Simulation summary

Task: estimate the r2SCAN meta-GGA result for LiMnNbO<sub>4</sub> (lithium manganese niobium oxide) (P4<sub>3</sub>22, No. 95).
Answer: largest atomic spin magnetic moment 4.450 Bohr magnetons